Simulation summary

formula	system	theory	lowest optical-branch frequency at the BZ center (negative for an imaginary mode) [cm⁻¹]
TaS<sub>2</sub>	atomically thin sheet	PET-OMat-S (machine-learned potential)	229.9